First-principles data

Formula  System  Method  Remark  Ionization energy (IE) on the side nearer the dopant atoms [eV]  Ionization potential on the side away from the dopants [eV]  EA (surface nearest the dopants) [eV]  χ (surface far from the dopants) [eV]  Calculated VBM–CBM gap (counting any surface states) [eV]
freestanding (001)-oriented monoclinic ZrO2 (P21/c) thin film with a thickness of 6 cation layers  2×1 cell, bare, 1 Y_Zr + 1 H_i per 54 Å² cell, dopants in the second cation layer  r2SCAN+rVV10  not checked against measurements; the k-mesh can miss a band edge  7.81  8.12  3.57  3.87  4.2
free-standing (010) slab of polar orthorhombic (Pca21) ZrO2 with 6 cation layers  Gd-doped in the outermost cation plane, 2 Zr replaced and 1 O removed per 2×1 cell of 54 Å², no adsorbates, polar axis c  one-shot HSE06 on r2SCAN+rVV10 orbitals and geometries  not checked against measurements; the k-mesh can miss a band edge; 4f levels left out  7.12  8.76  2.28  3.91  4.8